Formula; Space group; Case; Theory; Remark; Result
Ni atom dissolved interstitially in amorphous GeO₂; -; for q = 0, averaged over cells with only the lowest-energy site of each counted; DD-PBE0 on r²SCAN geometries; "not checked against measurements; a learned potential made the glass"; solution energy relative to a free Ni atom -3.11 eV
Mo₃Al; #223; vanadium at the aluminum position; PBEsol on r²SCAN geometries; not checked against measurements; V impurity formation energy, referenced to bulk V and bulk Al 1.16 eV